Calculated properties

Compound	Symmetry	Case	Theory	Remark	Result
hexagonal Li1 O2 Ta1(11-20) surface	P6_3/mmc	4.3 Å thick film	HSE	doubtful: it includes the strain energy of another functional's geometry	surface energy 2.4 J/m2
rhombohedral La2 O6 V1 Zn1(11-20) surface	R-3	8.4 Å thick film	HSE12	doubtful: the result may have an error that comes from the set-up or the analysis	maximum atom-resolved spin moment 0.823 μ_B